[r2SCAN] filled skutterudite Ge12NdPt4: states at the Fermi level per eV per atom of its element (Nd 5d) = 0.49, states at the Fermi level per eV per atom of its element (Pt 5d) = 0.16, states at the Fermi level per eV per atom of its element (Ge 4s) = 0.043, states at the Fermi level per eV per atom of its element (Ge 4p) = 0.58
[r2SCAN] La2MgNi2 (Cmmm): states at the Fermi level per eV per atom of its element (La 5d) = 1.00, states at the Fermi level per eV per atom of its element (La 4f) = 0.090, states at the Fermi level per eV per atom of its element (Ni 3d) = 0.37
[r2SCAN+rVV10] Ag4Ba2GeSb3 (P-4m2): states at the Fermi level per eV per atom of its element (Ba 5d) = 0.26, states at the Fermi level per eV per atom of its element (Ag 4d) = 0.097, states at the Fermi level per eV per atom of its element (Ge 4s) = 0.016, states at the Fermi level per eV per atom of its element (Ge 4p) = 0.61, states at the Fermi level per eV per atom of its element (Sb 5s) = 0.018, states at the Fermi level per eV per atom of its element (Sb 5p) = 0.53
[r2SCAN] MgPdSc2 (P4/mmm): states at the Fermi level per eV per atom of its element (Sc 3d) = 0.78, states at the Fermi level per eV per atom of its element (Pd 4d) = 0.16
[r2SCAN] Ga2Ge2InRhSc3 (Amm2): states at the Fermi level per eV per atom of its element (Ge 4s) = 0.014, states at the Fermi level per eV per atom of its element (Ge 4p) = 0.063
[r2SCAN] InSb2Zr5 (I4/mcm): states at the Fermi level per eV per atom of its element (Zr 4d) = 0.76, states at the Fermi level per eV per atom of its element (In 5s) = 0.006, states at the Fermi level per eV per atom of its element (In 5p) = 0.14, states at the Fermi level per eV per atom of its element (Sb 5s) = 0.009, states at the Fermi level per eV per atom of its element (Sb 5p) = 0.073
[r2SCAN] Ca8PtZn2 (Cm): states at the Fermi level per eV per atom of its element (Ca 3d) = 0.60, states at the Fermi level per eV per atom of its element (Pt 5d) = 0.091, states at the Fermi level per eV per atom of its element (Zn 3d) = 0.005
[r2SCAN] Ag4MgSrZn2 (R-3m): states at the Fermi level per eV per atom of its element (Sr 4d) = 0.78, states at the Fermi level per eV per atom of its element (Ag 4d) = 0.037, states at the Fermi level per eV per atom of its element (Zn 3d) = 0.006
[r2SCAN] Ga5Ni3Zr2 (Cmc21): states at the Fermi level per eV per atom of its element (Zr 4d) = 0.65, states at the Fermi level per eV per atom of its element (Ni 3d) = 0.32, states at the Fermi level per eV per atom of its element (Ga 4s) = 0.024, states at the Fermi level per eV per atom of its element (Ga 4p) = 0.21
[r2SCAN] As2Ni8P (Immm): states at the Fermi level per eV per atom of its element (Ni 3d) = 0.60, states at the Fermi level per eV per atom of its element (As 4s) = 0.042, states at the Fermi level per eV per atom of its element (As 4p) = 0.24, states at the Fermi level per eV per atom of its element (P 3p) = 0.48
[r2SCAN] Ca2Pd3Sn5 (Cmc21): states at the Fermi level per eV per atom of its element (Ca 3d) = 0.23, states at the Fermi level per eV per atom of its element (Pd 4d) = 0.14, states at the Fermi level per eV per atom of its element (Sn 5s) = 0.061, states at the Fermi level per eV per atom of its element (Sn 5p) = 0.30
[r2SCAN] Ga3GeMn4Ni8 (R-3m): states at the Fermi level per eV per atom of its element (Mn 3d) = 0.30, states at the Fermi level per eV per atom of its element (Ni 3d) = 0.81, states at the Fermi level per eV per atom of its element (Ga 4s) = 0.052, states at the Fermi level per eV per atom of its element (Ga 4p) = 0.39, states at the Fermi level per eV per atom of its element (Ge 4s) = 0.064, states at the Fermi level per eV per atom of its element (Ge 4p) = 0.34
[r2SCAN] Co5Fe2 (C2/m): states at the Fermi level per eV per atom of its element (Fe 3d) = 0.36, states at the Fermi level per eV per atom of its element (Co 3d) = 0.70
[r2SCAN] PtSc6Sn2 (P-62m): states at the Fermi level per eV per atom of its element (Sc 3d) = 0.86, states at the Fermi level per eV per atom of its element (Pt 5d) = 0.15, states at the Fermi level per eV per atom of its element (Sn 5s) = 0.007, states at the Fermi level per eV per atom of its element (Sn 5p) = 0.28
[r2SCAN+U] CaNiO4Y (I4mm): states at the Fermi level per eV per atom of its element (Ca 3d) = 0.013, states at the Fermi level per eV per atom of its element (Y 4d) = 0.016, states at the Fermi level per eV per atom of its element (Ni 3d) = 0.26, states at the Fermi level per eV per atom of its element (O 2p) = 0.14
[r2SCAN] IrRhSn2Sr (P4/nmm): states at the Fermi level per eV per atom of its element (Sr 4d) = 0.39, states at the Fermi level per eV per atom of its element (Rh 4d) = 0.35, states at the Fermi level per eV per atom of its element (Ir 5d) = 0.52, states at the Fermi level per eV per atom of its element (Sn 5s) = 0.045, states at the Fermi level per eV per atom of its element (Sn 5p) = 0.40